Simulation summary

[r²SCAN+U] SrCrSi2O6 in P4/m, no. 83: volume per atom = 14.1 A^3/atom
[r²SCAN+rVV10] In2TeO6 in P321: magnetic moment = 0.00 μB/atom
[r2SCAN meta-GGA] tantalum monocarbide in P6_3/mmc, no. 194: ρ_calc = 14.45 g/cm^3, cohesive energy (E_coh) = 8.36 eV/atom, DOS at the Fermi level = 0.298 per eV per atom; vs observed: TaC (B1, Fm-3m): cohesive energy 1635 kJ/mol, or 8.473 eV per atom; TaC (fcc, Fm-3m): density 14.5 g/cm³
[r²SCAN linear response] perovskite sodium nickel trifluoride: magnon bandwidth from linear-response theory = 64 meV